When Nb₈Ni₃Ru (space group C2/m) is calculated with PBEsol (remark: doubtful: the cell and its end members may not have kept one structure), the alloy formation enthalpy from the I4/mmm parent compounds Nb₂Ru and Nb₂Ni is 39.75 meV per atom. When Nb₈NiRu₃ (space group C2/m) is calculated with SG4 (remark: doubtful: the cell and its end members may not have kept one structure), the alloy formation enthalpy from the I4/mmm parent compounds Nb₂Ru and Nb₂Ni is 55.32 meV per atom.